At the DFT-LDA level, Co2AgAl3 in P4/mmm shows a mean atomic volume of 12.5 Å3/atom. According to r²SCAN, KBiW2O8 in I-4 has a mean atomic volume of 14.2 Å3/atom. At the GGA-PBEsol level, Br4Cl2CsNaTe in C2 shows a mean atomic volume of 38.7 Å3/atom. At the r2SCAN+rVV10 level, ScZr4 in I4/m shows a mean atomic volume of 23.1 Å3/atom.